Calculated properties

Task: estimate the r2SCAN ΔSCF result for a Zn atom (neighbours O at 1.92, 1.95, 2.07 and 2.13 Å; nearest metal Zn at 2.71 Å) in amorphous InGaZnO4 generated with a cooling rate of 270 K/ps (non-defective cell, melt-quench realization 3) (remark: not checked against measurements; a learned potential made the glass).
Answer: zinc 2p core-level binding energy minus its mean value in the film without defects 0.25 eV

Task: estimate the LAK ΔSCF on r2SCAN geometries result for a Zn atom (neighbours O at 1.92, 1.96, 1.97 and 1.99 Å; nearest metal Zn at 2.90 Å) in amorphous Ga-Zn oxide (Ga:Zn = 1:5) (defect-free, quenched sample 1) (remark: not checked against measurements; a learned potential made the glass).
Answer: zinc 2p core-level binding energy minus its mean value in the film without defects -0.13 eV

Task: estimate the HSE06 ΔSCF on r2SCAN geometries result for a Zn atom (neighbours O at 1.93, 1.94, 2.04 and 2.10 Å; nearest metal Zn at 2.79 Å) in a-In-Zn-O (cation ratio In:Zn = 1:5) (non-defective cell, melt-quench realization 2) (remark: not checked against measurements; a learned potential made the glass).
Answer: zinc 2p core-level binding energy minus its mean value in the film without defects 0.03 eV

Q: What does LAK ΔSCF on r2SCAN geometries give for a Zn atom (neighbours O at 1.94, 1.96, 2.03, 2.18 and 2.48 Å; nearest metal In at 3.03 Å) in amorphous multicomponent oxide with In, Ga and Zn cations in a mole ratio of 3:1:2 (non-defective cell, melt-quench realization 4) (remark: not checked against measurements; a learned potential made the glass)?
A: The zinc 2p core-level binding energy minus its mean value in the film without defects is -0.12 eV.

Q: What does HSE06 ΔSCF on r2SCAN geometries give for K on Zn's site in wurtzite ZnO (P63mc) (charge -1, atom: Zn with 4 O at 1.98 to 2.04 Å, 5.0 Å from the defect) (remark: such values missed their lab check, which had only other elements)?
A: The Zn 2p binding energy shift with respect to the pristine bulk is -0.42 eV.